First-principles data

We ran transition-state theory on rev-vdW-DF2//r2SCAN+rVV10 on the reaction O-H* + Ru(EtCp)2 → O-Ru(EtCp)* + EtCpH (Ru(EtCp)2 = bis(ethylcyclopentadienyl)ruthenium) at a full inhibitor layer of butyltrihydroxysilane (bound by Si(nBu)(OH)3 + H* → SiC4H11O2* + H2O; 2.8 per nm²), less one molecule per cell, on amorphous SiO₂ with 4.1 OH/nm² (A = 1.45 nm², P = 10 Pa) (remark: not checked against measurements; one patch of a glass that a learned potential made; the separated products may be too high; the slab has a lower form; with estimated vibrations) and found that its kB T² d ln k_des/dT for the gaseous product at 250 °C is 1.00 eV and its lg(k_des/s⁻¹) for gaseous product desorption, T = 250 °C is 8.1.